First-principles data

With r2SCAN, we obtain for CrBiS$_{2}$ (space group R$\bar{3}$m) a magnitude of the Cr spin magnetic moment with spin-orbit coupling of 2.74 μB. With r²SCAN+U, we obtain for NpF$_{4}$ (space group C2/c) a magnitude of the Np spin magnetic moment with spin-orbit coupling of 2.48 μB. With r2SCAN, we obtain for WNiIr2 (space group I4/mmm) a magnitude of the Ni spin magnetic moment with spin-orbit coupling of 0.00 μB and a total spin moment (SOC included) of 0.00 μB per formula unit. With r²SCAN+rVV10, we obtain for Gd$_{2}$PIBr (space group P3m1) a magnitude of the Gd spin magnetic moment with spin-orbit coupling of 7.01 μB. With r²SCAN+U, we obtain for PuNaCl$_{6}$ (space group Fm$\bar{3}$m) a magnitude of the Pu spin magnetic moment with spin-orbit coupling of 3.03 μB. Calculations on PuAgCsSe$_{3}$ (space group Cmcm) with r²SCAN+rVV10 yield a magnitude of the Pu spin magnetic moment with spin-orbit coupling of 4.07 μB. Calculations on Fe2Pt9Cu (space group P4/mmm) with r2SCAN yield a magnitude of the Fe spin magnetic moment with spin-orbit coupling of 3.54 μB and a total spin moment (SOC included) of 9.09 μB per formula unit. With r²SCAN+U+rVV10, we obtain for FePbTl$_{2}$Br$_{6}$ (space group P$\bar{1}$) a magnitude of the Fe spin magnetic moment with spin-orbit coupling of 3.61 μB. Calculations on HfMnCuSe$_{4}$ (space group Imma) with r2SCAN yield a magnitude of the Mn spin magnetic moment with spin-orbit coupling of 4.04 μB and a total spin moment (SOC included) of 4.03 μB per formula unit. With r2SCAN, we obtain for ReK$_{3}$Cl$_{2}$F$_{6}$ (space group C2/m) a magnitude of the Re spin magnetic moment with spin-orbit coupling of 0.88 μB and a total spin moment (SOC included) of 1.93 μB per formula unit. With r2SCAN, we obtain for Ba2YbTaO6 (space group I4/m) a magnitude of the Yb spin magnetic moment with spin-orbit coupling of 0.86 μB and a total spin moment (SOC included) of 0.91 μB per formula unit. Calculations on AuCu$_{2}$Cs$_{2}$I$_{6}$ (space group C2/m) with r²SCAN+rVV10 yield a magnitude of the Au spin magnetic moment with spin-orbit coupling of 0.16 μB. Calculations on NpLi$_{2}$K$_{2}$S$_{4}$ (space group C2/m) with r2SCAN yield a magnitude of the Np spin magnetic moment with spin-orbit coupling of 2.78 μB and a total spin moment (SOC included) of 2.86 μB per formula unit. Calculations on NpPdBaO$_{6}$ (space group P$\bar{3}$1c) with r2SCAN yield a magnitude of the Np spin magnetic moment with spin-orbit coupling of 0.95 μB and a total spin moment (SOC included) of 0.94 μB per formula unit. Calculations on Ga$_{3}$Pt$_{4}$MnBa$_{2}$ (space group P$\bar{4}$m2) with r2SCAN yield a magnitude of the Mn spin magnetic moment with spin-orbit coupling of 4.11 μB. With r²SCAN+rVV10, we obtain for UCa$_{2}$K$_{3}$Se$_{6}$ (space group C2/m) a magnitude of the U spin magnetic moment with spin-orbit coupling of 1.22 μB. With r²SCAN+U, we obtain for NiRhCm2O6 (space group P21/c) a magnitude of the Ni spin magnetic moment with spin-orbit coupling of 1.65 μB, a magnitude of the Rh spin magnetic moment with spin-orbit coupling of 0.25 μB, a magnitude of the Cm spin magnetic moment with spin-orbit coupling of 6.08 μB and a total spin moment (SOC included) of 14.67 μB per formula unit. Calculations on RuMgTlF$_{6}$ (space group Cm) with r2SCAN yield a magnitude of the Ru spin magnetic moment with spin-orbit coupling of 0.63 μB. With r²SCAN+rVV10, we obtain for K2OsBr2Cl4 (space group C2/m) a magnitude of the Os spin magnetic moment with spin-orbit coupling of 1.09 μB. Calculations on CuGdOTe (space group P4/nmm) with r2SCAN yield a magnitude of the Gd spin magnetic moment with spin-orbit coupling of 6.83 μB. With r²SCAN+rVV10, we obtain for TiMn$_{2}$Tl$_{2}$Te$_{6}$ (space group C2/m) a magnitude of the Mn spin magnetic moment with spin-orbit coupling of 4.11 μB, a magnitude of the Ti spin magnetic moment with spin-orbit coupling of 0.43 μB and a total spin moment (SOC included) of 8.38 μB per formula unit. With r2SCAN, we obtain for GdTaC2 (space group R-3m) a magnitude of the Gd spin magnetic moment with spin-orbit coupling of 6.89 μB. Calculations on Ir$_{2}$RhNiCo$_{4}$ (space group P4/mmm) with r2SCAN yield a magnitude of the Co spin magnetic moment with spin-orbit coupling of 2.20 μB, a magnitude of the Ni spin magnetic moment with spin-orbit coupling of 0.86 μB, a magnitude of the Rh spin magnetic moment with spin-orbit coupling of 0.84 μB, a magnitude of the Ir spin magnetic moment with spin-orbit coupling of 0.85 μB and a total spin moment (SOC included) of 11.72 μB per formula unit. Calculations on NpCoCd$_{2}$O$_{6}$ (space group P2$_{1}$/c) with r²SCAN+U yield a magnitude of the Co spin magnetic moment with spin-orbit coupling of 2.56 μB, a magnitude of the Np spin magnetic moment with spin-orbit coupling of 1.10 μB and a total spin moment (SOC included) of 3.94 μB per formula unit. Calculations on KCuUS4 (space group P-1) with r2SCAN yield a magnitude of the U spin magnetic moment with spin-orbit coupling of 1.09 μB. Calculations on HfMnF$_{6}$ (space group C2/m) with r²SCAN+U+rVV10 yield a magnitude of the Mn spin magnetic moment with spin-orbit coupling of 4.22 μB and a total spin moment (SOC included) of 5.00 μB per formula unit. Calculations on U$_{3}$Na$_{2}$Po$_{6}$ (space group C2/m) with r²SCAN+rVV10 yield a magnitude of the U spin magnetic moment with spin-orbit coupling of 2.51 μB and a total spin moment (SOC included) of 7.82 μB per formula unit. Calculations on SnMnBiO$_{6}$ (space group Pc) with r²SCAN+U yield a magnitude of the Mn spin magnetic moment with spin-orbit coupling of 3.34 μB. With r2SCAN, we obtain for Au$_{6}$Cu$_{5}$Fe (space group Immm) a magnitude of the Fe spin magnetic moment with spin-orbit coupling of 3.26 μB. Calculations on K$_{3}$CmV$_{2}$O$_{8}$ (space group P2$_{1}$/m) with r2SCAN yield a magnitude of the Cm spin magnetic moment with spin-orbit coupling of 6.20 μB. Calculations on Fe$_{2}$YbGe$_{2}$ (space group I4/mmm) with r2SCAN yield a magnitude of the Fe spin magnetic moment with spin-orbit coupling of 2.75 μB and a total spin moment (SOC included) of 5.18 μB per formula unit. With r2SCAN, we obtain for Au$_{12}$Ag$_{3}$Ti (space group P4/mmm) a magnitude of the Ti spin magnetic moment with spin-orbit coupling of 0.92 μB.